{"compound": "non-crystalline InGaZnO4 formed by cooling at 3 kelvin per picosecond", "system": "O atom (bonded to 2 In and 2 Zn at 2.04 to 2.17 Å), melt-quench model no. 5, without defects", "method": "HSE06 on r²SCAN geometries", "remark": "such values missed their lab check; a learned potential made the glass", "NQCC C_Q for ¹⁷O [MHz]": 3.51}